Computed values

crystal & space group & case & theory & remark & result \\
\hline
H-terminated Ge(110) & - & reaction Cl(g) + H* → HCl(g) (abstraction by a radical) at a surface Ge atom, 1.36 nm² slab cell & HSE06-D3(BJ)//r²SCAN+rVV10 & not checked against measurements & energy of reaction between isolated reactants and isolated products -1.41 eV; E(adsorbed products) − E(separated reactants), before desorption -1.66 eV; E_des of the gaseous product 0.26 eV \\
α-alumina & No. 167 & C–Mg defect pair (C_Al–Mg_Al), charge +2, spin 1, about C1 symmetry, nucleus: Al with 6 O at 1.79 to 2.01 Å, 3.3 Å from the atom with the most spin & DFT-HSE06 & the isotropic part lacks core polarization & ²⁷Al isotropic hyperfine coupling constant -13.8 MHz; b(²⁷Al) = (A∥ − A_iso)/2 0.63 MHz \\
In-Zn-O in the amorphous phase (In:Zn at. ratio 5:1) & - & mean spectrum of 8 random O atoms, pristine, quenched model 4, 1 eV broadening, energies calibrated against the measured ZnO peak & r²SCAN with a full core hole & such values missed their lab check; a learned potential made the glass & O K-edge onset energy (σ = 0.25 Mb) 531.40 eV; centre of gravity of the oxygen K-edge X-ray absorption spectrum over 528–548 eV 538.17 eV; energy of the 1st of 2 peaks in the oxygen K-edge X-ray absorption spectrum 533.3 eV; O K-edge NEXAFS peak energy (2nd peak out of 2) 537.5 eV \\
disilicon dinitride oxide & No. 36 & interstitial Mo (Mo_i) diffusion, path: the lowest for long-range travel along one line, charge +2 & DFT-r2SCAN & a rival form or path lies close; the supercell may bias an open shell's anisotropy; not checked against measurements & minimum eigenvalue of ΔPij = Pij(saddle) − ⟨Pij(ground state)⟩, averaged over orientations, P being the elastic dipole tensor (positive for expansion) -3.9 eV; intermediate principal value of the saddle-point elastic dipole tensor relative to the orientation-averaged ground state (positive = expansive) 0.5 eV; largest eigenvalue of ΔPij = Pij(saddle) − ⟨Pij(ground state)⟩ averaged over orientations (positive for lattice expansion) 2.4 eV \\